rutile SnO2 (P42/mnm), Sc on Sn's site, charge +1, spin 1, about C2v symmetry, nucleus: Sn with 6 O at 2.04 to 2.07 Å, 4.73 Å from the atom with the most spin, mean of 2 alike
functional: HSE06
site spin magnetisation (Voronoi-cell integration): 0.000 electrons